Calculated properties

At the HSE06 level, V_O with extra H near the SiO₂-on-4H-SiC(112̄0) interface (d_int = 0.6 Å (in a-SiO₂, from interface #1)) (remark: one site in one model; the passivant doesn't stay bonded at the defect; involves a charge that breaks a bond of the interface's own; not checked against measurements) shows a binding energy (positive if bound) relative to interstitial H 2.1 Å into the amorphous SiO2 (Fermi level at mid-gap of 4H-SiC) of -0.19 eV and a binding energy (positive if bound) relative to interstitial H 2.1 Å into the amorphous SiO2 (Fermi level at the CBM of 4H-SiC) of 0.02 eV.